DFT results

At the WC level, HfVMn (Imma) shows an average volume per atom of 14.7 Å³/atom.